DFT results

α-Al2O3 [R-3c], carbon–chlorine defect pair (C_{Al}–Cl_{O}), charge +1, spin 1/2, about C1 symmetry, nucleus: Cl with 3 Al at 2.13 to 2.27 Å and 1 C at 2.39 Å, part of the defect, 2.39 Å from the atom with the most spin
functional: r2SCAN on HSE06 geometries
remark: the isotropic part lacks core polarization; in a test radical the isotropic part was over 25% off the all-electron value
³⁵Cl isotropic hyperfine coupling constant: 65.5 MHz
b(³⁵Cl) (with A∥ = a + 2b): 6.14 MHz